First-principles data

1. rock salt titanium mononitride, Sn on the Ti site, on 1 of 16 sublattice sites: DFT-PBEsol (remark: doubtful: it includes the strain energy of another functional's geometry) substitution energy E_sub 6.59 eV